Calculated properties

α-quartz silica, complex of oxygen-site fluorine and an oxygen vacancy, M_tot = 1 μ_B at q = +2, M_tot = 0 μ_B at q = +1, metastable state at q = +1 by HISS (remark: one charge is never the lowest (negative U); the pair isn't bound at some charges; this method missed its lab check) => transition level above valence band (+2/+1) 3.21 eV, transition level below conduction band (+2/+1) 5.76 eV
a-In–Ga–Zn–O with cation ratio In:Ga:Zn = 5:1:6, O atom (bonded to 1 In and 3 Zn; 3.65 Å from the defect) at an O vacancy holding one H (charge +1; as H on metal; the missing O was bonded to 2 In and 1 Ga; nearest metals Ga at 1.8 Å, In at 2.5 Å, In at 2.5 Å, Zn at 3.2 Å and In at 3.6 Å) by LAK on r2SCAN geometries (remark: such values missed their lab check; a learned potential made the glass) => quadrupole coupling C_Q of ¹⁷O 2.90 MHz
dimolybdenum carbide (Mo₂C) (Pbcn), Cl bound to the C vacancy, Cl in 6-fold Mo coordination by r2SCAN+rVV10 on rescaled r2SCAN geometries (remark: not checked against measurements; the lowest interstitial has a host atom off its site, which may take a high barrier to reach; in the undisturbed crystal it would dissolve less, bind to vacancies more strongly and perhaps move faster) => binding energy of interstitial Cl to the vacancy (positive if they attract, without zero-point energy) 1.45 eV, binding energy of interstitial Cl to the vacancy (positive if they attract, with zero-point energy from r2SCAN) 1.45 eV
ZB gallium arsenide, complex of an arsenic-on-gallium antisite defect and arsenic-site carbon, charge +1, C3v symmetry, local vibrational mode: the 2nd highest of 2, mainly a stretch of As-C by PBEsol at r2SCAN's lattice => harmonic wavenumber (64-site cell, one k-point) 478 cm-1
Re (P63/mmc), Sb migration by the vacancy mechanism, on Re's site, paired with a vacancy of Re by optB86b-vdW on r2SCAN geometries (remark: the same calculation in r2SCAN missed its lab check on differences between solutes) => activation energy of diffusion with equilibrium vacancies 4.73 eV, activation energy of diffusion at a fixed vacancy concentration 1.39 eV
In_Si near the a-SiO₂/a-InGaZnO₄ interface, at a depth of 2.1 Å in amorphous SiO₂ from interface 1, 4-fold coordinated by O by hybrid DFT (HSE06) (remark: one site in one model; a metastable level; includes a wider rearrangement of the stack; involves a charge at which the stack's own anions bond to each other; not converged with the cell's size; its depth differs with its charge; this method missed its lab check) => transition level above valence band of amorphous InGaZnO4 (+1/0) 1.42 eV, transition level below conduction band of amorphous InGaZnO4 (+1/0) 1.21 eV, transition level above valence band of amorphous SiO2 (+1/0) 1.94 eV, transition level below conduction band of amorphous SiO2 (+1/0) 5.53 eV
amorphous In-Ga-Zn oxide (In:Ga:Zn = 2:3:1), O atom (bonded to 2 In and 1 Zn; to 2 In, 1 Ga and 1 Zn without the defect; 2.78 Å from the defect) at interstitial H (charge -1; as a hydroxyl; nearest metals In at 2.6 Å, Ga at 2.6 Å, In at 2.7 Å, Ga at 2.8 Å and In at 2.8 Å) by HSE06 on r2SCAN geometries (remark: such values missed their lab check; a learned potential made the glass; metals trap two of the electrons, and in HSE06 such forms are almost never as stable as charge +1; includes a lasting rearrangement of the glass) => quadrupole coupling C_Q of ¹⁷O 4.79 MHz
amorphous phase of Nb₂O₅, reaction Nb-O + HF → Nb-F + H-O of one molecule with one Nb-O bond, post-reaction configuration for one typical 1.9 Å bond, original first shell of the attacked Nb: 6 O, of the leaving O: 3 Nb at 106° and 131° to the bond by r2SCAN+rVV10 (remark: a learned potential made the glass; the attacked bond doesn't fully break) => distance from the attacked Nb to the leaving O 2.16 Å, distance from the attacked Nb to the molecule's F 1.98 Å, distance from the molecule's F to the transferred H 1.76 Å, distance from the leaving O to the transferred H 0.99 Å
amorphous-phase HfOF₂, reaction Hf(NMe2)2* + F* + Ga(NMe2)3(g) → Hf(NMe2)3* + GaF(NMe2)2(g) at a top Hf atom (originally bonded to 6 F), cell area 1.39 nm² by rev-vdW-DF2//r2SCAN+rVV10 (remark: not checked against measurements; one site of one small amorphous model) => reaction energy of the ligand's uptake 0.53 eV
Be-substituted GaAlAs₂ (P-4m2, 6.25% of Ga atoms replaced, dopant density 6.8×10²⁰ cm⁻³), neutral dopants arranged periodically in an ordered alloy, fixed undoped r2SCAN cell, without spin-orbit interaction by HSE06 on r2SCAN geometries (remark: not checked against measurements) => band velocity relative to the undoped band's (corrected for the array's band folding, at the Fermi surface) 1, spectral weight kept by the unfolded band (at the Fermi surface) 99 %, share of the band on Be (at the Fermi surface) 0.8 %, share of the band on the replaced atom before doping (at the Fermi surface) 0.9 %
the reaction Ru(cymene)(tmm)* → Ru(cymene)* + tmm* on Ru(0001) precovered with 3.8 NH per nm², 1.59 nm² cell, cymene: p-cymene, tmm: trimethylenemethane by harmonic transition-state theory on r2SCAN+rVV10//rev-vdW-DF2 (remark: the same calculation in rev-vdW-DF2 missed its lab check on clean surfaces' barriers; the path may rise further; only an estimate, as no saddle converged; may be too fast, as any rise to the separated fragments isn't counted) => log10 of the forward rate constant in s⁻¹ (200 °C) -2.6, log10 of the forward rate constant in s⁻¹ (300 °C) 0.1, log10 of the forward rate constant in s⁻¹ (400 °C) 2.0, log10 of the reaction probability per collision from the gas (300 °C, if the layer doesn't block it) -6.0
wurtzite AlN (P63mc), Be on Al's site next to Sc on Al's site, charge +1, C1 symmetry by DFT (r2SCAN) => mean distance from Be to 3 N neighbours (for the defect's Be, 72-site cell, one k-point) 1.693 Å, net spin moment 2 μB
single Re atom on freestanding monolayer 1H-WSe₂ with one W and three adjacent Se atoms removed from the upper face, relaxed adsorption geometry, approach from above, periodic sheet of 77 atoms by HSE06+rVV10 on r2SCAN+rVV10 geometries => highest filled level relative to the vacuum (on the atom's side) -5.51 eV, lowest empty level relative to the vacuum (on the atom's side) -4.62 eV
Ni(CH2CHCH2)Cp adsorbed on Ni/Si-terminated NiSi(111) precovered with 2.6 N(CH3)2 per nm², A = 1.16 nm² by rev-vdW-DF2 => shortest bond from adsorbate Ni to surface Si 2.20 Å, shortest bond from adsorbate C to surface Si 1.94 Å, longest Ni-C bond length within the adsorbate 2.13 Å, longest C-C bond length within the adsorbate 1.48 Å
individual Mg atom on the (111) surface of Au by r2SCAN+rVV10 => distance to the nearest Au atom (at its lowest site) 2.60 Å, height above the clean surface's outermost atom (at its lowest site) 1.92 Å, Bader charge (at its lowest site) 1.31 e, magnitude of its Hirshfeld spin moment (at its lowest site) 0.00 μB, energy in the hcp hollow less that in the fcc hollow -0.004 eV
amorphous InGaZnO4, O atom (of those within 4 Å) whose 1s level changes most at an O vacancy holding one H (charge -1; with two electrons trapped on metals) by DFT (r2SCAN) (remark: such values missed their lab check; a learned potential made the glass; most sites may ionize in a larger cell; some sites aren't minima in HSE06; some sites include a lasting rearrangement of the glass; most sites are probably less stable than at charge +1) => size of the quadrupole coupling C_Q of ¹⁷O (mean over the 9 sites where it's bonded to 2 In and 1 Ga) 4.37 MHz, size of the quadrupole coupling C_Q of ¹⁷O (mean over the 7 sites where it's bonded to 2 In, 1 Ga and 1 Zn) 2.88 MHz, size of the quadrupole coupling C_Q of ¹⁷O (mean over the 4 sites where it's bonded to 2 In and 2 Zn) 3.24 MHz, size of the quadrupole coupling C_Q of ¹⁷O (mean over the 7 sites where it's bonded to 1 In, 1 Ga and 1 Zn) 5.04 MHz, size of the quadrupole coupling C_Q of ¹⁷O (mean over the 5 sites where it's bonded to 1 In, 1 Ga and 2 Zn) 2.46 MHz, size of the quadrupole coupling C_Q of ¹⁷O (mean over the 6 sites where it's bonded to 1 In and 3 Zn) 3.04 MHz
amorphous ternary oxide containing indium and gallium in a mole ratio of 1 to 1, In atom (neighbours O at 2.14, 2.14, 2.15, 2.15 and 2.19 Å; nearest metal Ga at 3.02 Å; 7.16 Å from the defect) at an O vacancy holding one H (charge 0; as H on metal; the missing O was bonded to 1 In and 2 Ga; nearest metals Ga at 1.8 Å, In at 2.1 Å, Ga at 2.8 Å, In at 3.5 Å and Ga at 3.7 Å) by DFT (r2SCAN) (remark: not checked against measurements; a learned potential made the glass; it may ionize in a larger cell; this method's Ga and In couplings were 30 to 70% too small in two measured radicals; the isotropic part lacks core polarization; this form is never the stable one in HSE06) => isotropic ¹¹⁵In hyperfine coupling 109 MHz, principal ¹¹⁵In hyperfine value (smallest in size) 107 MHz, principal ¹¹⁵In hyperfine value (middle in size) 107 MHz, principal ¹¹⁵In hyperfine value (largest in size) 112 MHz
N_Si substituent at a Si dangling-bond site with three C back-bonds near the Al₂O₃/4H-SiC(0001) interface, at a depth of 0.9 Å in 4H-SiC, measured from interface 1 between its Si face (0001) and Al₂O₃ by hybrid DFT (HSE06) (remark: one site in one model; this method missed its lab check) => isotropic N-14 hyperfine coupling of the atom with the most spin (charge state -1) 55.2 MHz
hydroxylated m-HfO₂(1̄11) termination (per nm²: 2.3 terminal OH, 2.3 μ-OH, 2.3 H₂O), O atom (bonded to C; accepting an H bond from O; one of 5 alike) of intact adsorbed Mo(CO)6, θ = 0.76 nm⁻² by r2SCAN ΔSCF on r2SCAN+rVV10 geometries (remark: not checked against measurements) => core-level O 1s binding-energy shift (relative to O bonded to C in gaseous hexacarbonylmolybdenum) -0.47 eV, initial-state part of the O 1s shift (relative to O bonded to C in gaseous hexacarbonylmolybdenum) 0.34 eV, final-state (screening) part of the O 1s shift (relative to O bonded to C in gaseous hexacarbonylmolybdenum) -0.81 eV
amorphous ternary oxide containing gallium and zinc in a mole ratio of 1 to 2, Ga atom (bonded to 4 O at 1.83 to 1.85 Å), non-defective cell, melt-quench realization 7 by r2SCAN with semicore states (remark: such values missed their lab check; a learned potential made the glass) => quadrupole coupling C_Q of ⁷¹Ga 5.2 MHz
initially clean RuAl(110) after adsorption of 12.0 O atoms per nm², removal of one surface atom as AlO(g), cell area 1.00 nm² by r2SCAN+rVV10 (remark: not checked against measurements; a rebuilt layer, which a real surface needn't reach; an upper bound; r2SCAN+rVV10's magnetism here may be an artefact) => removal energy (at the easiest site found, with any ligands taken from the surface) 7.16 eV
H diffusion along the coincidence interface of Ru(0001) with Al-terminated α-Al2O3(0001), 3:1 heterointerface supercell, azimuthal angle 30°, misfit strain of -1.6% and -1.6% accommodated in Al₂O₃ by RPBE (remark: the same calculation in r2SCAN missed its lab check; an idealized interface; some host atoms leave their sites in the lowest form; the cell's two interfaces act on each other across the thin layer) => migration barrier of the interstitial H (along [2-1-10]) 0.43 eV, migration barrier of the interstitial H (along [01-10]) 0.43 eV
an N vacancy near the interface of Al2O3 on GaN(0001), 6.2 Å into the GaN from interface 2, the N face, (000-1), of GaN against Al2O3 by HISS (remark: one site in one model; shallow levels aren't counted) => stable charge with the Fermi level at the VBM of GaN 3 e, stable charge with the Fermi level at the CBM of GaN -1 e
bare Si0.5Ge0.5(100), with buckled dimers (p(2×2)), surface Si atom (bonded to 3 Ge, and to F of the adsorbate; 0.5 Å below the adsorbate-free surface's top heavy atom) beside reacted BF3 (split into BF2 (on Ge) and F (on Si)), coverage 0.82 per nm² by HSE06 ΔSCF on r2SCAN+rVV10 geometries (remark: its lab check passed, but had no case like this; one random arrangement of the alloy; other products may be lower) => core-level Si 2p3/2 binding energy (from the vacuum level of the adsorbate-free surface, calibrated to one measured line) 105.30 eV, core-level Si 2p3/2 binding-energy shift (relative to the substrate's own line) 1.07 eV
RhSi (Pnma), Ca migration by the vacancy mechanism, on Si's site, paired with a vacancy of Si, axes b < a < c by optB86b-vdW on r2SCAN geometries (remark: not checked against measurements; an upper bound; activation energies built on it missed their lab check) => migration barrier (along [010]) 1.93 eV, upper bound on the migration barrier (in all three dimensions) 2.61 eV, top of the highest hop in which the guest moves (above the lowest guest-vacancy pair) 0.56 eV
amorphous In-Ga oxide (In:Ga = 1:5), O atom (bonded to 1 In and 2 Ga; 3.84 Å from the defect) at an O vacancy (charge 0; the missing O was bonded to 3 Ga; nearest metals Ga at 1.5 Å, Ga at 1.7 Å, Ga at 1.9 Å, Ga at 3.6 Å and Ga at 3.6 Å) by DFT (r2SCAN) (remark: such values missed their lab check; a learned potential made the glass) => quadrupole coupling C_Q of ¹⁷O 4.92 MHz, field-gradient asymmetry η 0.48
tetragonal strontium titanate, complex of a strontium vacancy and a hydrogen interstitial, charge -1, Cs symmetry, local vibrational mode: the 2nd highest of 2, a bend or wag of H across its bond to O by PBEsol at r2SCAN's lattice (remark: the perfect host has unstable modes in r2SCAN) => harmonic wavenumber 844 cm-1
argutite (germanium dioxide), complex of germanium-site gallium and germanium-site silicon, most stable configuration of each charge state by DD-r2SCAN (remark: not checked against measurements) => transition level above valence band (+1/0) 0.67 eV, pressure coefficient of the transition level's height above the valence band (+1/0) -9 meV/GPa, pressure coefficient of the transition level's depth below the conduction band (+1/0) 62 meV/GPa
4H-SiC(000-1), with one H on each top C atom, after replacing 9.2 H per nm² by Br, removal of one surface atom as SiBr(g), 0.98 nm² cell by RPBE//r2SCAN+rVV10 (remark: not checked against measurements; a rebuilt layer, which a real surface needn't reach; an upper bound; on the hexagonally stacked one of this polytype's two terraces) => removal energy (at the easiest site found, with any ligands taken from the surface) 3.00 eV
aqueous [AgBr(H2O)3], tetrahedral, singlet by ωB97M-V/SMD//B3LYP-D4 with 12 explicit outer waters => total intrinsic atomic orbital charge on the outer waters 0.05 e
gaseous Si(iBu)Cl3, name: trichloro(isobutyl)silane by binary-encounter-Bethe (BEB) theory on G0W0 levels//ωB97X-D3(BJ) (remark: not checked against measurements) => total electron-impact ionization cross section at 12 eV 0.123 Å², total electron-impact ionization cross section at 15 eV 2.62 Å², total electron-impact ionization cross section at 20 eV 8.46 Å², total electron-impact ionization cross section at 30 eV 16.7 Å², total electron-impact ionization cross section at 50 eV 23.1 Å², total electron-impact ionization cross section at 70 eV 24.3 Å²
Al(CH₃)₃ on the Al/Ni-terminated (110) surface of NiAl at an initial PF₃ coverage of 2.1 nm⁻², A = 0.94 nm² by rev-vdW-DF2 (remark: this method missed its lab check on clean surfaces) => adsorption energy (negative if bound) -0.87 eV, change in adsorption energy from the clean surface (positive if weaker) 0.04 eV